Compound & Symmetry & Case & Functional & Remark & Surface energy [J/m²] \\
\hline
intermetallic TiMo$_{2}$ & P$\bar{3}$m1 & (10$\bar{1}$0) facet, 7.6 Å thick film & HSE06 & doubtful: it includes the strain energy of another functional's geometry & 2.99 \\
magnesium telluride (MgTe) & P4$_{2}$/mnm & (100) facet, 15.5 Å thick film & HSE06 & - & 0.24 \\
Hg2Zn3Te5 & R3m & (11-20) surface, 8.8 Å film & HSE06 & - & 0.17 \\
Ti3Fe4Ga & P4/mmm & (110) surface, 4.1 Å film & r²SCAN & doubtful: it includes the strain energy of another functional's geometry & 1.84 \\